Ca and Ta co-doped wurtzite AlN (16.7% and 8.33% of cation sites, respectively), unstressed, one Al36Ca8Ta4N48 SQS, uniform polarity inversion across the flat-layer hexagonal state by LDA (remark: not checked against measurements) -> ferroelectric switching barrier 154.3 meV per formula unit, reaction energy of polarization switching, E_final − E_initial, without dopant rearrangement 19.4 meV per formula unit, half of the polarisation reversal 2P_s along the c-axis 122.9 μC cm⁻²